Calculations on acac(ads) + CH3OH(ads) → Hacac(ads) + CH3O(ads) on Ru(10-15) (Hacac: acetylacetone (enol), acac: acetylacetonate) with optB88-vdW//rev-vdW-DF2 (remark: not checked against measurements) yield a reaction energy with each species adsorbed separately of -0.21 eV. With transition-state theory on optB88-vdW//r²SCAN+rVV10, we obtain for the reaction O-H* + CoCp2 → O-Co(C5H5)* + CpH (CoCp2 = bis(cyclopentadienyl)cobalt) at a full inhibitor layer of bis(dimethylamino)dimethylsilane (bound by SiMe2(NMe2)2 + H* → SiC4H12N* + C2H7N; 0.7 per nm²) on methylated amorphous SiO2 (a model of SiOCH), with 2.8 Si-CH3 and 1.4 OH per nm² (1.45 nm² cell, gas at 10 Pa) (remark: not checked against measurements; one patch of a glass that a learned potential made; the slab may have a lower form; with estimated vibrations) a −k_B d ln k_des/d(1/T) of the gaseous product at 250 °C of 1.21 eV and a log10 of the first-order rate constant for desorption of the gaseous product in s⁻¹ at 250 °C of 7.5. Calculations on an O atom (neighbours Ga at 1.92 Å (which has 4 O), Zn at 1.99 Å (4 O), In at 2.15 Å (5 O), In at 2.48 Å (6 O); 2.55 Å from the defect) at an O vacancy (charge 0; the missing O was bonded to 2 In, 1 Ga and 1 Zn; nearest metals In at 1.4 Å, Ga at 1.7 Å, Zn at 2.5 Å, In at 2.5 Å and In at 3.7 Å) in amorphous In-Ga-Zn-O (In:Ga:Zn = 3:1:1) with r²SCAN with a full core hole (remark: such values missed their lab check; a learned potential made the glass) yield a defect-induced shift of the same atom's O K-edge onset of -0.09 eV and a change in oxygen K-edge X-ray absorption centroid energy from that of the same atom without the defect of -0.24 eV. With transition-state theory on ωB97M-V//r²SCAN+rVV10, we obtain for the reaction O-H* + AlEt3 → O-AlEt2* + C2H6 (first ligand exchange) on a-HfO2 surface, OH coverage 6.7 nm⁻² (1.19 nm² simulation cell) (remark: r2SCAN+rVV10 missed its lab check on barriers; one patch of a glass that a learned potential made) a log10 of the surface reaction rate constant in s⁻¹, starting from the adsorbed state, at 100 °C of 4.2, a log10 of the surface reaction rate constant in s⁻¹, starting from the adsorbed state, at 200 °C of 5.9, a log10 of the surface reaction rate constant in s⁻¹, starting from the adsorbed state, at 300 °C of 6.9 and a log10 of the surface reaction rate constant in s⁻¹, starting from the adsorbed state, at 400 °C of 7.7. With r²SCAN+rVV10 with HSE06 band edges, we obtain for the Mg_W defect in 2H-WS2 (μ_i = μ_i(pure element) for every species) (remark: not checked against measurements) a formation energy for E_F in the middle of the band gap of 2.68 eV and an energetically most favorable charge state, Fermi level halfway between VBM and CBM of -1 e. With scalar-relativistic Hartree-Fock, we obtain for an isolated pair of neutral Na and Cs atoms (lowest electronic state found, relative to the separate atoms) (remark: not checked against measurements) an interaction energy at a separation of 2 Å of 5.374 eV, an interaction energy at a separation of 2.2 Å of 3.273 eV, an interaction energy at a separation of 2.4 Å of 2.110 eV, an interaction energy at a separation of 2.6 Å of 1.418 eV, an interaction energy at a separation of 2.8 Å of 0.965 eV and an interaction energy at a separation of 3 Å of 0.645 eV. Calculations on an O atom (bonded to 4 In; 2.60 Å from the defect) at an O vacancy holding one H (charge -1; as H on metal; the missing O was bonded to 3 In; nearest metals In at 1.8 Å, In at 1.9 Å, In at 2.2 Å, In at 3.5 Å and In at 3.5 Å) in amorphous In2O3 with r²SCAN (remark: not checked against measurements; a learned potential made the glass; it may ionize in a larger cell; metals trap two of the electrons, and in HSE06 such forms are almost never as stable as charge +1; without the cell's charged background, about 0.2 eV higher per unit of positive charge; with the core hole its sign may differ) yield an initial-state O 1s core-level shift (CLS) from the mean O binding energy in the defect-free film of 0.00 eV and a change in the atom's initial-state O 1s binding energy on introducing the defect of -0.05 eV. With RPBE, we obtain for pseudomorphic W on Re(0001) (remark: the same calculation in r2SCAN+rVV10 missed its lab check on wetting) a per-atom energy of deposited monolayer 1 relative to the unstrained bulk metal (negative if the film wets the substrate) of 0.44 eV, a formation energy per atom of monolayer 2 relative to the unstrained bulk metal of 0.35 eV, a formation energy per atom of monolayer 3 relative to the unstrained bulk metal of 0.42 eV, a surface energy change Δγ at 1 ML, with the film metal referenced to its bulk of 1.04 J/m2, an adsorption energy per atom of the first monolayer, free-atom reference (positive = exothermic) of 7.22 eV and an energy cost per atom of placing the first monolayer in the second layer, with the substrate's top layer above it of 0.17 eV. With r²SCAN, we obtain for the Ga_In defect in w-InN (charge state q = 0) a minimum principal value of the onsite force-constant tensor Φ_ii of the gallium atom of 14.2 eV/Å², an on-site force constant of Ga along the intermediate principal axis of 14.6 eV/Å² and a Ga self-force constant along the stiffest principal axis of 14.6 eV/Å². Calculations on the reaction O-H* + GaMe3 → O-GaMe2* + CH4 (first ligand exchange) on hydroxylated monoclinic ZrO2(-111), with 4.5 bridging OH per nm² (1.33 nm² cell) with r²SCAN+rVV10 yield a transition-state interatomic distance of the H–C bond made in the reaction of 1.36 Å, a transition-state interatomic distance of the Ga–O bond made in the reaction of 1.94 Å, a d(O–H) at the TS (bond cleaved) of 1.31 Å, a d(Ga–C) at the TS (bond cleaved) of 2.19 Å and a lower bound on the imaginary vibrational wavenumber of the transition state of 1172 cm-1. With RPBE//r²SCAN+rVV10, we obtain for the reaction GaI2* + F* + HI(g) → GaI3* + HF(g) at a top Ga atom (originally bonded to 3 F and 2 O) on fluorinated β-Ga2O3(010), θ(F) = 11.6 nm⁻² (in-plane supercell area: 1.37 nm2) (remark: not checked against measurements; a state may be metastable; the surface is metastable, as it has a lower form) a ΔE_uptake of the ligand of -0.93 eV. Calculations on the gas-phase reaction AlHMe2 + HF → AlMe2F + H2 with r²SCAN-D4//ωB97M-V (remark: not checked against measurements; the reactants first form a complex; the barrier from the reactants' complex may be much higher) yield a ΔH‡ (298 K), one step, relative to separated reactants of -55.2 kJ/mol.